Formula; Space group; System; Functional; Remark; Result
C3H5N9; P-1; -; HSE06+D3; -; computed direct band gap 4.789 eV
monoclinic AgNa5As2S8; Pm; -; GGA-PBEsol; -; computed direct band gap 1.624 eV
orthorhombic SnAg2Se2Te; Cmc2_1; P = 0.5 GPa; HSE06 hybrid DFT; -; computed direct band gap 0.857 eV
LaAuO2; Pnnm; -; HSE06 hybrid DFT; -; computed direct band gap 3.381 eV
triclinic C4H12F4O2Te2Pb2; P-1; P = 4.5 GPa; HSE06 hybrid DFT; -; "computed direct band gap 4.181 eV; harmonic mean of the directional hole effective masses 1.476 m₀"
rhombohedral GeSnSTe; R3m; shear strain of +5.4% between the [11-20] and [0001] directions; DFT-LDA; -; computed direct band gap 0.185 eV
monoclinic Al2In2BP5; Cm; biaxially strained by +2.4% in the (010) plane; r²SCAN+D4; -; computed direct band gap 1.039 eV
Ba2InNbO6; Fm-3m; -; DD-r²SCANH; -; computed direct band gap 5.928 eV
monoclinic Zn3Cd2Mg3Se8; Cm; P = 12 GPa; GGA-PBEsol; -; computed direct band gap 1.457 eV
hexagonal CdSnSeTe; P6_3mc; -; DFT-LDA; -; computed direct band gap 0.433 eV
Sb7O5F11; C2; at 2.5 GPa; evGW0@r²SCAN; -; computed direct band gap 5.686 eV
tetragonal Pb4SnS2Te3; I4mm; biaxially strained by +0.8% in the (001) plane; GGA-PBEsol; doubtful: the gap is so narrow that the bands may be crossed or inverted; computed direct band gap 0.059 eV
CdHg3Mg4S2Se6; Cm; +2% uniaxial strain along [010], other dimensions held; N12-SX; -; computed direct band gap 1.100 eV
cubic ZrRb2Br6; Fm-3m; -; HSE06 hybrid DFT; -; computed direct band gap 3.929 eV
triclinic C18H4Cl4N4S4; P-1; P = 0.5 GPa; HSE06+D3; -; computed direct band gap 2.051 eV
hexagonal Al4LiNa3C4; P-6m2; -; HSE03; -; computed direct band gap 0.602 eV